Relaxed structures from a DFT study of an N vacancy near the interface of amorphous Al2O3 on amorphous Si3N4

They can include metastable forms and reference structures, such as a clean host or a free molecule. Learned potentials proposed many of the starting structures, and made any amorphous part.

A periodic cell (Al104N143O156Si108, charge -3), relaxed in HSE06:
511
Lattice="11 11 0 -11 11 0 0 0 22.616" pbc="T T T"
O 0.141 4.739 0.231
Si 0.902 6.201 0.158
Si -5.143 12.139 0.229
Si 5.829 12.127 0.211
N -4.372 13.681 0.218
N 6.586 13.682 0.208
O 0.122 15.742 0.227
Si 0.865 17.213 0.154
N 4.543 4.843 0.251
N 4.521 15.859 0.284
N -0.255 1.936 0.373
N -0.251 12.925 0.423
N 0.124 21.24 0.385
O 0.028 7.521 0.521
N 0.143 10.227 0.457
O -0.013 18.546 0.474
Si -0.914 19.919 0.617
Si -0.852 8.885 0.728
Al -9.005 9.885 0.727
N 2.308 3.219 0.756
Al 2.036 9.89 0.777
N 2.294 14.226 0.794
Si -4.987 15.203 0.754
Si 5.989 15.194 0.763
Al -2.186 2.367 0.958
O 8.569 11.585 0.982
Al -2.191 13.385 0.978
O -2.376 11.575 1.111
Si -7.809 12.737 1.057
Si 3.187 12.744 1.08
N 2.239 6.046 1.171
N 2.194 17.045 1.183
Si 3.167 4.61 1.265
N -9.015 11.609 1.256
N 1.984 11.613 1.333
Si 3.145 15.623 1.298
Si 3.372 7.318 1.433
N -4.086 9.139 1.404
N 6.822 9.108 1.36
Si 3.308 18.323 1.414
Si 0.326 0.669 1.469
Si 0.32 11.653 1.528
N -2.227 17.068 1.617
N -2.231 6.049 1.665
N 6.058 11.535 1.767
N -4.906 11.581 1.809
Si 7.524 10.677 1.917
N -8.505 8.693 2.013
N 2.549 8.683 2.04
Si -3.475 10.712 2.001
N -1.674 20.104 2.079
N -4.562 4.665 2.338
N -1.494 8.998 2.274
N -4.547 15.668 2.321
N -6.301 7.003 2.39
N 4.756 6.978 2.412
Si -5.143 8.354 2.539
N -6.955 12.86 2.54
N 4.068 12.87 2.546
Si -2.348 7.498 2.63
Si 5.934 8.315 2.599
Si -2.83 15.791 2.638
Si -2.203 18.508 2.624
N -2.148 3.174 2.673
Si -2.846 4.743 2.67
N -2.148 14.203 2.681
N 3.677 4.455 2.937
Si -6.089 11.405 3.047
N 3.688 15.483 2.977
N -0.085 0.366 3.076
N -6.173 9.597 3.126
Si 4.924 11.376 3.053
Si 5.099 5.413 3.181
N 4.886 9.55 3.209
N -0.051 11.309 3.157
Si 5.108 16.459 3.172
N -3.908 7.485 3.356
N 7.25 7.499 3.444
Si -7.82 9.308 3.465
Si 3.235 9.273 3.509
Si 9.657 10.138 3.501
N 8.095 10.914 3.522
Si -1.29 10.139 3.606
N -2.889 10.809 3.647
Si -7.624 13.923 3.724
Si 3.397 13.924 3.727
N -0.968 18.349 3.755
N 2.889 10.944 3.915
N -8.179 10.957 3.892
N 1.697 2.486 3.991
N 1.715 13.484 3.983
N 0.342 4.903 4.131
N -1.509 7.213 4.051
Si -9.719 11.821 4.067
Si 1.368 11.819 4.069
N 0.379 15.877 4.107
Si -2.094 3.105 4.44
N -2.566 4.979 4.446
Si -2.094 14.188 4.446
N -2.498 16.093 4.379
N -5.372 11.74 4.548
N 5.65 11.747 4.536
Si -0.718 16.942 4.635
Si -0.849 5.818 4.702
Si -3.753 6.439 4.719
N -5.296 5.653 4.791
N -5.336 16.567 4.759
Si -3.801 17.351 4.76
Si 7.276 11.455 4.917
Si 0.746 3.564 4.995
Si -3.762 11.495 4.984
Si 0.733 14.554 4.982
N -8.225 8.806 5.124
N 2.719 8.8 5.135
Si -1.096 19.466 5.149
N -0.957 9.507 5.176
N 7.71 13.214 5.275
N -3.297 13.263 5.285
N -6.939 13.83 5.337
N 4.067 13.799 5.351
N -0.725 2.77 5.506
N -0.75 13.819 5.524
Si -1.656 7.976 5.595
Si -8.306 10.51 5.592
Si 2.736 10.483 5.624
N -9.9 11.152 5.668
N 1.178 11.228 5.692
Si -6.104 12.421 5.894
Si 4.928 12.379 5.895
N -3.357 7.486 6.003
N -0.662 17.831 6.091
N -0.746 6.681 6.223
N 7.363 10.237 6.158
Si 7.933 8.484 6.303
N -3.766 10.327 6.334
N -3.908 17.99 6.298
Si -0.119 10.425 6.376
Si 5.217 16.527 6.423
Si -0.139 21.209 6.389
N 1.59 3.79 6.49
Si 5.424 5.825 6.478
Si 2.915 7.886 6.547
N 1.546 14.712 6.499
Si 2.97 18.857 6.5
N -7.206 11.319 6.601
N 3.82 11.31 6.625
Si 3.293 3.578 6.696
N -6.349 7.246 6.731
Si 3.21 14.44 6.697
N 4.538 7.362 6.783
Si -3.818 13.936 6.824
Si 7.212 13.868 6.805
N 9.709 11.388 7.019
N 3.951 5.073 7.092
Si -3.803 8.692 7.084
N -1.252 11.527 7.051
N 3.806 15.965 7.065
Si -0.951 2.053 7.15
N -4.922 12.627 7.167
N 6.094 12.586 7.173
Si -0.964 13.192 7.193
N 6.288 15.351 7.245
N 1.863 17.76 7.24
N 1.824 6.754 7.265
N -4.696 15.358 7.282
Si 0.146 17.556 7.495
Si 0.163 6.508 7.596
Si 8.28 10.564 7.555
Si -2.626 10.715 7.552
N -2.216 9.019 7.692
N 0.42 9.441 7.662
N -2.345 2.839 7.809
N 8.689 8.924 7.823
N 0.479 20.441 7.786
N -7.778 8.999 7.865
N 3.124 9.062 7.866
N -2.377 13.873 7.858
Si 0.921 3.922 8.091
N 3.527 13.536 8.139
N -7.448 13.572 8.114
Si 0.9 14.939 8.092
Si 2.989 5.9 8.241
Si 3.521 11.835 8.23
Si -7.452 11.877 8.205
Si 2.94 16.858 8.239
Si -6.421 8.007 8.25
Si 4.575 8.133 8.291
N 0.298 2.361 8.414
N -0.307 16.075 8.363
N -0.28 5.055 8.472
N 0.263 13.416 8.481
N -4.797 8.443 8.568
Si -0.853 8.867 8.657
Si -9.134 9.669 8.698
Si 1.793 9.698 8.67
Si -0.877 19.831 8.656
N 2.026 11.368 8.845
Si -4.723 12.143 8.817
Si 6.268 12.088 8.835
N 6.002 8.653 8.856
N -8.893 11.337 8.86
N 2.179 4.62 9.03
N -0.39 7.35 8.998
Si -4.99 15.085 9.006
Si 6.034 15.057 9.014
N -0.32 18.333 8.979
N -3.379 11.072 9.055
N 7.628 11.074 9.069
N 2.148 15.617 9.06
Si -2.708 3.228 9.448
N -6.21 11.492 9.361
N 4.75 11.48 9.398
N 3.841 17.893 9.402
N 3.756 6.964 9.454
N 6.693 13.555 9.549
Si -2.734 14.274 9.502
Si 3.274 3.461 9.585
N -3.496 4.811 9.558
N -4.315 13.575 9.588
Si 3.264 14.45 9.594
N -3.535 15.846 9.597
Si 1.197 1.546 9.662
Si 1.175 12.585 9.706
Si -0.393 16.965 9.877
Si -0.393 5.992 9.953
N -1.088 9.823 10.002
N -6.333 15.341 10.029
N 4.675 15.323 10.005
N -1.108 20.703 10.066
Si -4.779 8.466 10.299
N 1.579 9.202 10.307
N 1.64 20.163 10.331
Si 8.357 10.297 10.448
Si 6.052 8.54 10.46
Si -2.609 10.387 10.452
N 2.335 2.477 10.621
Al -7.901 8.144 10.712
N 2.334 13.501 10.652
N -1.649 3.07 10.789
O -4.674 6.767 10.848
Al 3.025 8.158 10.775
N -1.653 14.131 10.849
N 0.262 0.84 10.936
Si -3.341 5.717 10.894
O 6.219 6.792 10.943
N -6.272 9.123 10.863
Si -6.399 10.875 10.928
Si -3.448 16.809 10.889
Al 4.502 5.859 11.028
O -1.754 6.051 10.972
Si 0.288 10.118 10.982
Si 4.544 10.933 10.989
N 0.255 11.898 10.995
Al 4.57 16.828 11.021
O -1.775 17.006 10.956
Si 0.298 21.049 10.972
O 0.741 5.914 11.072
O 0.662 16.788 11.067
N -3.506 9.083 11.217
N 7.423 9.089 11.311
N 4.618 9.188 11.254
Si -1.169 1.601 11.543
Si -1.159 12.678 11.643
N 8.652 11.437 11.672
N -2.354 11.503 11.681
O -7.72 11.125 11.932
O 3.425 17.905 11.942
O 3.366 6.907 12.015
O 3.219 11.201 11.97
N -5.311 11.447 12.121
N 5.669 11.517 12.115
Al -1.695 15.456 12.123
Al -1.745 4.066 12.344
Al -8.348 12.777 12.295
O -3.363 4.963 12.436
Al 2.639 12.838 12.352
O -3.381 16.098 12.439
O -0.012 9.657 12.459
O 0.053 20.675 12.487
O 4.929 5.187 12.828
Al 0.96 5.807 12.772
O 4.941 16.209 12.815
Al 0.955 16.776 12.77
Al -3.643 11.32 12.897
Al 7.324 11.292 12.861
Al -3.698 8.48 12.985
Al 7.268 8.472 13.04
O -7.014 13.765 13.097
O 4.003 13.793 13.139
O -1.17 2.356 13.161
O -0.436 4.731 13.252
Al 4.655 10.162 13.295
O -1.053 13.26 13.258
O -0.465 15.748 13.283
O 1.972 4.43 13.362
Al -6.275 10.243 13.358
Al -5.65 12.757 13.434
O 1.951 15.403 13.361
Al -6.69 7.239 13.468
O -4.826 7.246 13.486
Al 4.259 7.276 13.529
Al 5.329 12.724 13.468
O 6.119 7.266 13.569
O 1.425 1.699 13.696
O 1.096 7.196 13.733
Al -1.068 9.734 13.743
O 1.12 18.189 13.689
Al -1.078 20.729 13.717
Al -4.512 5.49 13.813
O -2.123 8.274 13.816
O 1.461 12.713 13.761
Al -4.545 16.51 13.823
O -2.121 19.259 13.807
Al 0.588 3.349 13.893
Al 3.667 4.405 13.94
O -7.059 8.852 13.898
O -4.386 9.859 13.901
O 6.587 9.87 13.909
O -3.923 12.772 13.949
Al 0.512 14.313 13.901
Al 3.652 15.411 13.948
O 7.071 12.753 13.957
O 3.882 8.856 14.077
O -2.263 10.91 14.265
O 8.734 10.904 14.253
O 4.458 11.518 14.451
O -6.512 11.574 14.478
O 3.778 6.151 14.808
Al -2.174 12.73 14.817
Al 8.779 12.715 14.816
O 3.788 17.173 14.781
O 0.263 9.856 14.927
O 0.247 20.844 14.93
Al 0.865 8.195 15.049
Al -10.017 11.521 15.024
Al 0.866 19.184 15.011
O -3.141 5.973 15.092
Al 0.999 11.533 15.058
O -3.142 16.966 15.096
O -5.057 15.283 15.164
O 5.949 15.297 15.162
Al -2.195 7.426 15.408
Al -2.19 18.415 15.399
O -2.266 3.422 15.495
Al 7.449 10.276 15.534
O -2.261 14.414 15.53
Al -3.534 10.278 15.56
O -0.504 1.265 15.685
O 0.535 3.571 15.675
O 3.378 3.667 15.666
O -0.491 12.251 15.738
O 0.515 14.583 15.688
O 3.373 14.705 15.677
O -0.494 7.389 15.981
O -0.481 18.372 15.956
O -8.671 11.121 16.082
O 2.323 11.119 16.127
Al -3.541 4.57 16.183
Al 4.257 11.22 16.164
Al -6.747 11.255 16.189
Al -3.546 15.561 16.177
Al 3.088 17.757 16.248
O 2.186 19.272 16.186
Al 3.079 6.763 16.26
O 2.147 8.26 16.255
O -2.901 8.779 16.34
O 8.094 8.776 16.306
O -2.836 11.865 16.435
O 8.16 11.871 16.425
O -4.973 10.68 16.468
O 6.032 10.68 16.466
Al -6.059 14.46 16.507
Al 4.938 14.463 16.497
Al -0.944 3.568 16.643
O 1.736 5.673 16.611
O 1.738 16.683 16.602
Al 1.957 3.923 16.674
Al -0.947 14.567 16.677
Al 1.943 14.927 16.677
O 4.88 12.753 16.823
O -6.12 12.754 16.881
Al 0.155 6.284 17.198
Al -8.688 9.72 17.244
Al 0.158 17.289 17.195
Al 2.318 9.721 17.282
Al 9.912 11.805 17.328
Al -4.38 12.308 17.294
Al 6.606 12.303 17.273
O -1.225 5.176 17.351
Al -1.096 11.803 17.367
O -4.196 14.187 17.362
O 6.811 14.187 17.354
O -1.221 16.184 17.379
O -4.211 5.668 17.571
O -7.035 10.107 17.576
O 3.976 10.096 17.577
O -4.208 16.664 17.561
O 4.143 6.815 17.657
O 4.143 17.811 17.654
O -1.404 2.481 17.965
O 9.587 10.178 17.999
O -1.413 13.479 17.993
O -1.44 10.186 18.074
O 4.552 15.142 18.099
O -6.457 15.151 18.098
Al -5.161 6.964 18.239
Al 5.844 6.966 18.218
Al -2.798 8.955 18.229
Al 8.206 8.962 18.171
O 0.493 0.8 18.327
O 1.494 3.412 18.298
O -4.645 8.599 18.304
O 6.35 8.6 18.272
O 1.487 14.413 18.304
O 0.472 11.803 18.379
O 1.345 9.279 18.636
Al -5.584 10.104 18.602
Al 5.416 10.102 18.609
O 1.336 20.262 18.588
Al -4.698 15.328 18.748
Al 6.307 15.31 18.74
O 0.795 6.439 18.817
O -2.04 7.435 18.824
O -4.29 11.382 18.842
O 6.676 11.414 18.836
O 0.805 17.436 18.812
O -2.041 18.431 18.768
Al -0.035 21.284 19.248
Al 3.663 6.211 19.294
Al -0.029 10.288 19.302
Al -1.817 16.753 19.331
Al 3.65 17.224 19.301
Al 1.48 1.907 19.395
Al -1.824 5.761 19.38
Al 1.469 12.914 19.421
Al -1.797 3.142 19.523
O -3.091 4.46 19.599
Al -1.79 14.144 19.551
O -3.086 15.453 19.592
O -7.732 12.792 19.685
O 3.257 12.793 19.688
Al -6.985 14.37 19.658
Al 4.011 14.368 19.657
O -0.665 4.465 19.774
O 5.375 6.133 19.818
O -5.644 6.169 19.845
O -0.658 15.463 19.78
Al 1.091 4.808 19.925
Al 1.269 7.818 19.87
Al 1.09 15.813 19.939
Al 1.261 18.825 19.855
O 2.936 4.789 19.972
O 3.084 7.705 20.002
O 8.019 9.47 19.968
O 2.935 15.791 19.971
O 3.075 18.724 19.99
O -2.995 9.44 20.082
O -6.476 10.163 20.141
O 4.5 10.161 20.139
O -5.301 14.418 20.192
O 5.694 14.431 20.195
Al -3.102 11.281 20.307
Al 7.884 11.284 20.281
O -0.145 8.773 20.411
O 9.793 11.275 20.406
O -2.889 13.075 20.375
O 8.107 13.084 20.368
O -0.161 19.778 20.369
O -1.209 11.252 20.477
Al -1.822 19.179 20.527
Al -1.794 8.177 20.61
O -9.592 11.53 20.671
O 1.402 11.528 20.709
O 1.05 3.147 20.899
O 1.046 14.143 20.925
Al -7.668 11.348 20.954
Al 3.32 11.343 20.96
O -1.926 17.45 21.035
O -1.926 6.447 21.087
O 1.138 6.319 21.161
Al -6.892 8.707 21.163
Al 4.106 8.703 21.164
Al -3.778 14.409 21.222
Al 7.214 14.404 21.229
O 1.136 17.322 21.16
O 5.919 8.089 21.393
O -5.081 8.102 21.483
Al -0.066 0.53 21.664
Al -0.056 11.511 21.721
Al 5.343 6.337 21.842
O 6.721 11.039 21.756
O -4.235 11.055 21.801
Al -5.677 6.343 21.868
O -8.123 9.765 21.865
O 2.876 9.758 21.889
O -4.171 5.271 22.215
Al -3.935 9.241 22.204
Al 7.011 9.221 22.19
O -4.153 16.261 22.186
O -2.177 19.795 22.176
O -2.22 3.744 22.283
O -2.122 8.777 22.292
O -2.2 14.741 22.264
N -6.783 12.204 22.388
N 4.18 12.216 22.386
Al -2.303 5.494 22.533
O -7.083 7.456 22.486
O 3.97 7.462 22.502
Al -2.284 16.503 22.494
Si 0.809 3.254 22.557
Si 0.801 14.256 22.584
